1. tetragonal HgRb<sub>2</sub>GeSe<sub>4</sub> (I-42m), -0.5% biaxial strain in the (100) plane: PBEsol calculated E<sub>g</sub> 1.4 eV
2. rhombohedral BiCaBaBr (R-3m): r2SCAN+D4 atomic volume 39 A^3/atom
3. rhombohedral AgCuScNaCl<sub>6</sub> (R3): PBEsol Voigt–Reuss–Hill shear modulus 10.32 GPa, polycrystalline Young's modulus (Hill) 27.91 GPa, C<sub>11</sub> 49.11 GPa, C<sub>12</sub> 25.93 GPa, C<sub>13</sub> 23.46 GPa, C<sub>33</sub> 40.62 GPa
4. orthorhombic AgYSrSeTe<sub>2</sub> (Cmcm): r2SCAN+D3(BJ)-ATM average electron effective mass 0.55 m₀
5. B2 AlFe: RPA@PBEsol (remark: doubtful: it includes the strain energy of another functional's geometry) E<sub>f</sub> -0.3 eV per atom [measured: formation enthalpy -51.1 kJ/mol (298 K)]
6. hexagonal NaCsS (P-6m2): HSE06 bulk modulus K 20 GPa
7. monoclinic AlTlPAs (Cc): PBEsol bulk modulus K 64 GPa
8. rhombohedral Ag<sub>3</sub>Au<sub>2</sub> (R-3m): r2SCAN+rVV10 electronic DOS in a window of about ±0.2 eV centered on the Fermi energy 0.252 states/eV per atom